Computed values

Compound & Method & Remark & Result \\
\hline
isolated H adatom on the bare RuAl(110) surface & rev-vdW-DF2 & the same calculation in r2SCAN+rVV10 missed its lab check on barriers & adatom migration barrier for hopping in the most favourable direction 0.334 eV; hopping barrier in the direction with the second-lowest diffusion barrier 0.690 eV \\
single Ag adatom on bare W-terminated WC(0001) & rev-vdW-DF2 & the same calculation in r2SCAN+rVV10 missed its lab check on barriers & adatom migration barrier for hopping in the most favourable direction 0.145 eV \\
isolated Bi adatom on the bare TaC(100) surface & r2SCAN+rVV10 & this method missed its lab check on barriers & adatom migration barrier for hopping in the most favourable direction 0.869 eV \\
a single Mn adatom on monolayer h-BN & DFT (PBEsol) & the same calculation in r2SCAN+rVV10 missed its lab check on barriers; the search for paths was incomplete & adatom migration barrier for hopping in the most favourable direction 0.003 eV \\
a single V adatom on monolayer MoSe2 & DFT (PBEsol) & the same calculation in r2SCAN+rVV10 missed its lab check on barriers; a closer site of lower spin may have been missed & adatom migration barrier for hopping in the most favourable direction 0.719 eV \\
a single O adatom on Ag(100) & r2SCAN+rVV10 & this method missed its lab check on barriers & adatom migration barrier for hopping in the most favourable direction 0.906 eV \\
Ta_1/α-Al$_2$O$_3$(0001) (adatom on the bare support) & HSE06//r2SCAN+rVV10 & the same calculation in r2SCAN+rVV10 missed its lab check on barriers; assumes that the spin changes freely along the path & adatom migration barrier for hopping in the most favourable direction 1.311 eV \\
single Pt adatom on a (1×1) Ag bilayer on Pt(111) & DFT (PBEsol) & not checked against measurements; the added element's arrangement is assumed & adatom migration barrier for hopping in the most favourable direction 0.045 eV \\
single adatom of Ga on a one-layer-thick MoTe$_2$ sheet & HSE06//r2SCAN+rVV10 & the same calculation in r2SCAN+rVV10 missed its lab check on barriers & adatom migration barrier for hopping in the most favourable direction 0.385 eV \\
isolated Pb atom on H–Si(111) with one H bonded to every outermost Si atom & DFT (PBEsol) & the same calculation in r2SCAN+rVV10 missed its lab check on barriers; it has partly or wholly broken a bond of the surface & adatom migration barrier for hopping in the most favourable direction 0.579 eV \\
isolated tungsten adatom on the (111) surface of gold subjected to 3% tensile biaxial strain & r2SCAN+rVV10 & not checked against measurements; the adatom is metastable, as it's lower once it enters or rearranges the surface & adatom migration barrier for hopping in the most favourable direction 0.231 eV; exchange diffusion barrier with a surface atom 0.071 eV \\
isolated Y adatom on Rh(111) & r2SCAN+rVV10 & this method missed its lab check on barriers; the slab's magnetism may be an artefact & adatom migration barrier for hopping in the most favourable direction 0.178 eV \\
isolated silver adatom on the (110) surface of copper subjected to 1.5% tensile biaxial strain & r2SCAN+rVV10 & not checked against measurements & adatom migration barrier for hopping in the most favourable direction 0.272 eV; hopping barrier in the direction with the second-lowest diffusion barrier 1.054 eV; exchange diffusion barrier with a surface atom 0.476 eV \\
isolated Pd adatom on Zr(0001) & DFT (PBEsol) & the same calculation in r2SCAN+rVV10 missed its lab check on barriers & adatom migration barrier for hopping in the most favourable direction 0.271 eV \\
one Cr adatom on O/TiN(111) (θ_O = 1 ML, O on the sites of the next N layer) & r2SCAN+rVV10 & this method missed its lab check on barriers; an idealized termination & adatom migration barrier for hopping in the most favourable direction 0.171 eV \\
isolated Fe adatom on Ir(111) & r2SCAN+rVV10 & this method missed its lab check on barriers & adatom migration barrier for hopping in the most favourable direction 0.251 eV \\
isolated titanium adatom on the (0001) surface of ruthenium subjected to 1.5% tensile biaxial strain & DFT (PBEsol) & not checked against measurements & adatom migration barrier for hopping in the most favourable direction 0.380 eV \\
isolated Pd adatom on the bare TiC(100) surface & RPBE & the same calculation in r2SCAN+rVV10 missed its lab check on barriers & adatom migration barrier for hopping in the most favourable direction 0.269 eV \\
single Os atom adsorbed on graphene & rev-vdW-DF2 & the same calculation in r2SCAN+rVV10 missed its lab check on barriers & adatom migration barrier for hopping in the most favourable direction 0.417 eV \\
single S adatom on bare CoSi2(111), ending in a Si-Co-Si trilayer & r2SCAN+rVV10 & this method missed its lab check on barriers & adatom migration barrier for hopping in the most favourable direction 0.242 eV \\
isolated Y adatom on the bare GaN(10$\bar{1}$0) surface & DFT (PBEsol) & the same calculation in r2SCAN+rVV10 missed its lab check on barriers; the adatom is metastable, as it's lower once it enters or rearranges the surface & adatom migration barrier for hopping in the most favourable direction 0.966 eV; hopping barrier in the direction with the second-lowest diffusion barrier 2.952 eV \\
a single Zn adatom on monolayer WSe2 & rev-vdW-DF2 & the same calculation in r2SCAN+rVV10 missed its lab check on barriers & adatom migration barrier for hopping in the most favourable direction 0.013 eV \\
Ge/wurtzite ZnO(10$\bar{1}$0) (single adatom, bare surface) & DFT (PBEsol) & the same calculation in r2SCAN+rVV10 missed its lab check on barriers; the adatom is metastable, as it's lower once it enters or rearranges the surface & adatom migration barrier for hopping in the most favourable direction 0.139 eV; hopping barrier in the direction with the second-lowest diffusion barrier 1.254 eV \\
V adatom on single-layer 1T-ZrS$_2$ & DFT (PBEsol) & the same calculation in r2SCAN+rVV10 missed its lab check on barriers & adatom migration barrier for hopping in the most favourable direction 1.158 eV \\